Formula  Space group  Theory  ΔE_hull [meV atom⁻¹]  Cohesive energy [eV atom⁻¹]  Mass density [g/cm³]  E_form (SOC) [eV atom⁻¹]
K3NaIrO6  R-3c  r2SCAN meta-GGA  23  3.82  4.10  -1.302